DFT results

[WC] half-Heusler TbNiBi (remark: doubtful: the gap is so narrow that the bands may be crossed or inverted): calculated band gap Eg = 0.0 eV
[DFT-HSE06] PbCd2S3 (#156): calculated band gap Eg = 2.3 eV